Computed values

Crystal	System	Method	Remark	O 1s XPS binding energy shift (initial-state approximation) referenced to the mean of all O sites in the defect-free film [eV]	Initial-state O 1s core-level binding energy shift relative to the same atom in the defect-free structure [eV]
InGaZnO<sub>4</sub> in the amorphous phase	O atom (neighbours Ga at 1.83 Å (which has 4 O), Ga at 1.92 Å (4 O), In at 2.28 Å (4 O); 2.8 Å from the defect) at an O vacancy (charge 0; the missing O was bonded to 2 In and 2 Ga; nearest metals In at 1.6 Å, Ga at 2.0 Å, Ga at 2.4 Å, In at 2.6 Å and Zn at 2.9 Å)	DFT (r2SCAN)	not checked against measurements; a learned potential made the glass; with the core hole its sign may differ	-0.42	-0.36